Simulation summary

gas-phase reaction Si(NHMe)(NMe2)3 → SiH(NMe2)3 + HN=CH2 / r2SCAN-D4//PBE0-D3(BJ) (remark: not checked against measurements) / activation enthalpy at 298 K (one step): 311.9 kJ/mol
monoclinic (P21/c) ZrO2 with Y on 6.25% of the cation sites, compensating vacancies on 1.56% of the O sites and uncompensated vacancies on 3.12% of the O sites, stress-free, one quasi-random Zr30Y2O61 cell / PBEsol (remark: not checked against measurements) / mean static permittivity (at fixed strain): 20.5 / mean optical permittivity: 5.72 / lowest principal static permittivity (at fixed strain): 17.2 / middle principal static permittivity (at fixed strain): 21.1 / highest principal static permittivity (at fixed strain): 23.3
InAs (F-43m) with Se on 6.25% of the As sites (1.1×10²¹ cm⁻³), periodic array of neutral dopants, at the undoped r2SCAN+rVV10 lattice, no spin-orbit coupling / HSE06 on r2SCAN geometries (remark: this method missed its lab check) / rise of the absorption edge (undoped host with as many electrons in rigid bands): 1.615 eV / optical effective mass (undoped host with as many electrons in rigid bands): 0.248 m_e / unscreened plasma energy (undoped host with as many electrons in rigid bands): 2.48 eV
4H-silicon carbide (P6₃mc), Ni incorporated on the Si sublattice (NiSi), 4H polytype, charge +1, spin 1/2, on the hexagonal site of Si, about Cs symmetry, nucleus: Ni with 4 C at 1.92 to 1.94 Å, part of the defect and with the most spin / HSE06 (remark: transition-metal guests' couplings missed their lab check; the orbital term is left out, and may be large) / axial ⁶¹Ni hyperfine coupling b (A∥ = a + 2b): -42.1 MHz
gaseous RuF2 / PBE0-D3(BJ) (remark: spin-orbit coupling is treated only roughly) / dipole moment: 0.00 D / HOMO energy: -7.98 eV / calculated HOMO-LUMO gap: 4.25 eV / zero-point energy: 9.3 kJ/mol / standard entropy at 298 K: 269 J/(mol K) / harmonic wavenumber of the strongest infrared band: 679 cm-1
amorphous InGaZnO4 of low density (4.75 g/cm³), Zn atom (bonded to 4 O; 3.73 Å from the defect) at an O vacancy holding one H (charge +1; as H on metal; the missing O was bonded to 1 In, 1 Ga and 1 Zn; nearest metals Zn at 1.8 Å, Ga at 2.2 Å, In at 2.2 Å, Ga at 3.2 Å and Zn at 3.7 Å) / r²SCAN (remark: such values missed their lab check; a learned potential made the glass) / quadrupole coupling C_Q of ⁶⁷Zn: -17.8 MHz / field-gradient asymmetry η: 0.76
HfO₂:Ce (Pca2₁, Ce on 6.25% of cation sites), single-domain (111) epitaxial film at +2% in-plane biaxial strain, single Hf₃₀Ce₂O₆₄ SQS, 1 ∥ long axis, 3 ∥ polarization defined relative to the fluorite phase / r2SCAN+rVV10 (remark: not checked against measurements) / elastic constant C44: 88 GPa / elastic constant C55: 73 GPa / elastic constant C66: 115 GPa
bare Ru(0001) versus amorphous SiO2 with 4.1 OH per nm², initial uptake of bis(ethylcyclopentadienyl)ruthenium after the inhibitor benzotriazole (100 Pa; a layer with a one-molecule gap in each cell wherever it stays), precursor at 10 Pa / transition-state theory on r2SCAN+rVV10 (no better than guessing on published processes) (remark: this method missed its lab check on sticking probabilities; first steps on ideal surfaces, not a film's selectivity; one patch of a glass that a learned potential made; the slab has a lower form; this approach missed its lab check on selectivity; uptake on Ru(0001) may be too high; uptake on SiO2 may be too low) / log10 of the uptake rate on Ru(0001) over that on SiO2 (250 °C): 17.5 / log10 of the uptake rate on Ru(0001) over that on SiO2 (350 °C): 15.1
diamond cubic Si (Fd-3m), Zn on Si's site next to Zn on Si's site, charge -1, spin 1/2, about C2h symmetry, nucleus: Si with 4 Si at 2.36 Å, 3.84 Å from the atom with the most spin, mean of 4 alike / PBEsol on HSE06 geometries (remark: probably depends on the cell's size; the isotropic part lacks core polarization) / isotropic ²⁹Si hyperfine coupling a: -3.56 MHz / axial ²⁹Si hyperfine coupling b (A∥ = a + 2b): -1.58 MHz
2H-aluminum nitride, native N interstitial (Nᵢ), charge +2, spin 1/2, about C1 symmetry, nucleus: Al with 4 N at 1.82 to 1.99 Å, 2.54 Å from the atom with the most spin / r2SCAN on HSE06 geometries / quadrupole coupling eQVzz/h of ²⁷Al: 19.9 MHz / net spin on the atom (in its Voronoi cell): 0.022 electrons
reaction Al(Me-amd)* → Al* + Me-amd* on Ru(10-11), Me-amd: N,N'-dimethylacetamidinate / rev-vdW-DF2 (remark: this method puts whole depositions too far uphill) / reaction energy (each species adsorbed separately): -0.17 eV
monoclinic gallium(III) oxide, vacancy–vacancy complex (VO–VO), O sites: CN = 3 to Ga, d_avg = 1.91 Å, and CN = 3 to Ga, d_avg = 1.87 Å, M = 1 μB (q = +3), 0 μB (q = +2), metastable at q = +3 / r²SCAN (remark: one charge is never the lowest (negative U); the pair isn't bound at some charges; one charge would lose its carrier to a band) / mass-weighted displacement ΔQ between the charge states (+3/+2): 4.28 amu^½ Å / largest displacement of an atom between the charge states (+3/+2): 0.33 Å
bare Co(0001), surface Co atom (bonded to 9 Co, and to Si and Cl of the adsorbate; 0.2 Å above the adsorbate-free surface's top heavy atom) beside reacted SiCl4 (split into Cl2Si (on Co) and 2 × Cl (on Co)), coverage 1.19 per nm² / PBEsol ΔSCF on r2SCAN+rVV10 geometries (remark: its lab check passed, but had no case like this; its calibration, in a metal, may not carry over; other products may be lower; about the mean of a spin-split line) / core-level Co 2p3/2 binding energy (from the Fermi level, calibrated to one measured line): 778.16 eV
baddeleyite-type hafnia, H at an interstitial site (Hᵢ), defects of charge +1 at 1×10²⁰ cm⁻³, no scattering by free electrons or holes, mean over crystal directions / r2SCAN + T-matrix and Boltzmann transport (remark: this method missed its lab check on dopants that give free carriers; the defect's scattering is probably a little low; the host's anharmonic force constants fit less well than usual) / reduction of the lattice thermal conductivity at 300 K: 4.5 % / added thermal resistivity at 300 K: 3.6 m K/kW
YAl₃N₄ (Cm), As incorporated on the N sublattice (AsN), ordered alloy, Wyckoff position 2a, coordinated by 4 Al at an average distance of 2.02 Å / DD-RSH-CAM (remark: a lower state may be missing) / transition level above valence band (+3/+2): 0.88 eV / transition level below conduction band (+3/+2): 3.39 eV / transition level above valence band (+2/0): 1.22 eV / transition level below conduction band (+2/0): 3.05 eV
interstitial H inside the layer in free-standing monolayer 2H-MoSe2 / dielectric-dependent range-separated hybrid r2SCAN (remark: such values missed their lab check) / transition level above valence band (+1/0): 1.49 eV / transition level below conduction band (+1/0): 0.94 eV / transition level relative to the vacuum level (+1/0): -4.49 eV / transition level above valence band (0/-1): 2.27 eV / transition level below conduction band (0/-1): 0.17 eV / transition level relative to the vacuum level (0/-1): -3.72 eV